First-principles data

formula & space group & system & method & remark & result \\
\hline
Bi$_{5}$SbS$_{4}$Te$_{5}$ & No. 156 & point defect Br$_\text{S}$ (site 1 of 4), on 1 of 12 sublattice sites & rVV10 & - & computed energy gap between occupied and unoccupied states 0.000 eV \\
Mg2Sc6N & Fm-3m & (111) surface, 20.9 Å film & DFT-HSE06 & - & DOS within ~0.2 eV of E$_{F}$ 0.578 states/eV per atom \\
BaMg2Si2 & I4/mmm & Li substituting for Mg, 1 in 10 & PET-OMAD-S (machine-learned potential) & - & ΔE$_{sub}$ -0.06 eV \\
Ni$_{4}$CuSn & No. 12 & (100) surface plane, 11.5 Å slab & BEEF-vdW & doubtful: it includes the strain energy of another functional's geometry & γ$_{surf}$ 2.02 J/m2 \\